GaIr₂Nb₂Sb in I-42d, missing Ir atom (VIr), growth conditions giving the lowest defect formation energy
functional: r2SCAN with HSE06 band edges
ΔE_f(q = +1) with the Fermi energy at the VBM: 2.04 eV
ΔE_f(q = 0) with the Fermi energy at the VBM: 3.00 eV

AlPd₂SbTi₂ in I-42d, N incorporated on the Sb sublattice (NSb), growth conditions giving the lowest defect formation energy
functional: r2SCAN with HSE06 band edges
remark: further charges may be stable
ΔE_f(q = +2) with the Fermi energy at the VBM: 5.87 eV
ΔE_f(q = 0) with the Fermi energy at the VBM: 5.87 eV
ΔE_f(q = -1) with the Fermi energy at the VBM: 6.49 eV
ΔE_f(q = -3) with the Fermi energy at the VBM: 8.23 eV
ΔE_f(q = -4) with the Fermi energy at the VBM: 9.28 eV

OSn in Pmn2₁, C incorporated on the O sublattice (CO), growth conditions giving the lowest defect formation energy
functional: r2SCAN+rVV10 with HSE06 band edges
ΔE_f(q = +4) with the Fermi energy at the VBM: 2.81 eV
ΔE_f(q = +3) with the Fermi energy at the VBM: 2.74 eV
ΔE_f(q = +2) with the Fermi energy at the VBM: 2.96 eV
ΔE_f(q = +1) with the Fermi energy at the VBM: 3.48 eV
ΔE_f(q = 0) with the Fermi energy at the VBM: 4.12 eV
ΔE_f(q = -1) with the Fermi energy at the VBM: 4.79 eV

CdMg₃Te₄ in P-4m2, Li incorporated on the Mg sublattice (LiMg), defect at 2f (0.5, 0.5, 0.25), synthesis conditions under which it forms most readily
functional: r2SCAN+rVV10 with HSE06 band edges
remark: further charges may be stable
ΔE_f(q = +1) with the Fermi energy at the VBM: 1.11 eV
ΔE_f(q = 0) with the Fermi energy at the VBM: 1.00 eV
ΔE_f(q = -1) with the Fermi energy at the VBM: 1.56 eV

Sr2Bi2O2Se3 in C2/m, N on Se's site, site 2a at 0 0 0, in the growth that favours it most
functional: r2SCAN with HSE06 band edges
ΔE_f(q = +1) with the Fermi energy at the VBM: 3.45 eV
ΔE_f(q = -1) with the Fermi energy at the VBM: 3.71 eV

LiSTl in P4/nmm, Pb incorporated on the Tl sublattice (PbTl), growth conditions giving the lowest defect formation energy
functional: r2SCAN+rVV10 with HSE06 band edges
ΔE_f(q = +1) with the Fermi energy at the VBM: -0.73 eV
ΔE_f(q = 0) with the Fermi energy at the VBM: 0.78 eV
ΔE_f(q = -1) with the Fermi energy at the VBM: 2.73 eV

Ag₂CdS₃SeSn in Cm, missing Sn atom (VSn), growth conditions giving the lowest defect formation energy
functional: r2SCAN+rVV10 with HSE06 band edges
ΔE_f(q = +2) with the Fermi energy at the VBM: 1.65 eV
ΔE_f(q = +1) with the Fermi energy at the VBM: 2.09 eV
ΔE_f(q = 0) with the Fermi energy at the VBM: 2.88 eV
ΔE_f(q = -1) with the Fermi energy at the VBM: 4.14 eV
ΔE_f(q = -2) with the Fermi energy at the VBM: 5.19 eV

CaSc2S4 in Pnma, Ca on Sc's site, site 4c at 0.06 0.25 0.39, in the growth that favours it most
functional: r2SCAN with HSE06 band edges
remark: further charges may be stable
ΔE_f(q = +1) with the Fermi energy at the VBM: 1.87 eV
ΔE_f(q = 0) with the Fermi energy at the VBM: 1.52 eV
ΔE_f(q = -1) with the Fermi energy at the VBM: 1.63 eV